Formula & Space group & Functional & Result \\
\hline
RbPSe$_{3}$ & Immm & PET-OMat-S (machine-learned potential) & formation energy -0.53 eV per atom \\
La$_{2}$AuNi$_{2}$ intermetallic & Immm & PBEsol & bulk modulus 88 GPa \\
CaYNi2As2 & P-3m1 & PBEsol & elastic constant C33 116.0 GPa; elastic constant C44 45.22 GPa; Drude plasma energy (mean over directions) 3.504 eV; Drude plasma energy (in the basal plane) 4.274 eV; Drude plasma energy (along c) 0.560 eV; resistivity times mean free path, ρλ (mean over directions) 23.46 10⁻¹⁶ Ω m² \\
Ba2AlInO5 & Fmm2 & r2SCAN & highest zone-centre vibration of the computed cell 815.8 cm⁻¹ \\